First-principles data

## diamond-cubic Ge (space group Fd3̄m), Si–N defect pair (Si_Ge–N_Ge), at the measured lattice, charge 0, spin 1/2, about Cs symmetry, nucleus: Ge with 4 Ge at 2.45 Å, 4.0 Å from the atom with the most spin, mean of 2 alike
r2SCAN on HSE06 geometries results
integrated spin magnetization in the atom's Voronoi volume: 0.036 electrons